Computed values

## AlN3Sc2, (10-10) slab, ~8 Å thick ({211} of the parent cubic lattice), outermost Sc replaced by Ga
r2SCAN+rVV10 results
VBM depth below vacuum: 5.5 eV

## trirutile lithium hexafluorotitanate(001), 4.5 Å thick film
DFT (LDA) results
theoretical E_gap: 4.8 eV

## monoclinic Hf2SSe3 [C2/m]
PET-OMat-S+D3(BJ) (machine-learned potential) results
formation energy per atom: -1.4 eV per atom

## orthorhombic CsNbO6W [Imma], neutral vacant Cs site (VCs), 36-site supercell
DFT-PBEsol results
mean outward relaxation of the nearest neighbours around the defect: 0.021 Å
maximum atomic displacement in the host lattice: 0.210 Å